DFT results

formula & space group & functional & average DOS within approximately ±0.2 eV of the Fermi level [states/eV per atom] \\
\hline
Co2AlSi2 & P-3m1 & PBEsol & 0.303 \\